Hg4CdSe2Te3 (space group Imm2) (+0.5% biaxial strain in the (010) plane) was studied in DFT (PBEsol) (remark: without LO-TO splitting), where its maximum zone-center phonon frequency (no LO-TO splitting) equals 169 cm⁻¹. Within DFT-LDA, Sr2CaGaN3 (space group P4/mmm) (+5.4% shear strain between [110] and [001]) (remark: without LO-TO splitting) is found to have a maximum zone-center phonon frequency (no LO-TO splitting) of 824 cm⁻¹. Within r²SCAN+D3(BJ), Sc3AsS2Se4 (space group Cm) (+2.25% uniaxial strain along [010], other dimensions held) (remark: without LO-TO splitting) is found to have a maximum zone-center phonon frequency (no LO-TO splitting) of 322 cm⁻¹. Sr2Ni2Ru2Si3Ge (space group C2) (-0.75% biaxial strain in the (001) plane) was studied in r2SCAN meta-GGA (remark: without LO-TO splitting), where its maximum zone-center phonon frequency (no LO-TO splitting) equals 419 cm⁻¹. Sc2InGaN4 (space group Pm) (on the lattice of Sc2InAlN4) was studied in DFT (PBEsol) (remark: without LO-TO splitting), where its maximum zone-center phonon frequency (no LO-TO splitting) equals 660 cm⁻¹. Within HSE06 hybrid DFT, BaSrHf3S8 (space group Cm) (remark: without LO-TO splitting) is found to have a maximum zone-center phonon frequency (no LO-TO splitting) of 357 cm⁻¹. Within DFT (PBEsol), TiNbMoZn (space group P4mm) (-3% uniaxial strain along [001], other dimensions held) (remark: without LO-TO splitting) is found to have a maximum zone-center phonon frequency (no LO-TO splitting) of 294 cm⁻¹. MgZn4Se4Te (space group Imm2) was studied in DFT (PBEsol) (remark: without LO-TO splitting), where its maximum zone-center phonon frequency (no LO-TO splitting) equals 323 cm⁻¹.